First-principles data

Formula	Symmetry	Case	Method	Result
CoPdP	P4/nmm	-	PBEsol	D(E) averaged from about 0.2 eV below to about 0.2 eV above EF 0.252 states/eV per atom
Sc4Pd2Ag	R-3m	-	r2SCAN	a-axis length 4.681 Å; lattice constant c 22.38 Å; crystal density 5.871 g/cc; mean nearest-neighbour distance 2.791 Å; minimum interatomic distance 2.760 Å
SnSe5	C2/m	2D slab, 4-layer stack	rVV10	energy of cleavage 0.45 J m⁻²
CaYNi2As2	P-3m1	-	PBEsol	D(E) averaged from about 0.4 eV below to about 0.4 eV above EF 0.553 states/eV per atom